Computed values

Ca<sub>2</sub>RhPdZn [Imm2, #44] was studied in DFT (r2SCAN), where its NN Rh–Zn separation equals 2.51 angstrom, its NN Pd–Zn separation equals 2.60 angstrom and its NN Ca–Rh separation equals 2.99 angstrom.
Within DFT (r2SCAN), ordered Ba<sub>0.5</sub>Ca<sub>2.5</sub>Ag [Immm, #71] is found to have a volume per atom of 37.6 Å³/atom.
Within DFT (r2SCAN), BaCu<sub>3</sub>O<sub>4</sub> [Cmmm, #65] is found to have an average Bader volume of Ba of 23.8 Å^3, an average Bader volume of Cu of 13.4 Å^3 and an average Bader volume of O of 13.9 Å^3.
LaMn<sub>2</sub>Ge<sub>2</sub> [I4/mmm, #139] was studied in DFT (r2SCAN), where its density of states at the Fermi energy equals 0.42 per eV per atom.
Within DFT (r2SCAN), La2Au4Ga3Ge [P-4m2] is found to have an energy width ΔE of the hyperbolic window of 0.00 eV and an average imaginary part of the interband relative permittivity (800–2500 nm) of 31.
Within DFT (r2SCAN), SrCuZnGe<sub>2</sub> [I-4m2, #119] is found to have an average imaginary part of the interband relative permittivity (800–2500 nm) of 13.
Within r2SCAN+U, monoclinic Cs2UCl5F [No. 8] is found to have a magnetisation μ<sub>0M</sub> of 0.077 T.
Pt<sub>2</sub>Te<sub>4</sub>Cl [R-3m, #166] was studied in r2SCAN+rVV10, where its average imaginary part of the interband relative permittivity (800–2500 nm) equals 20.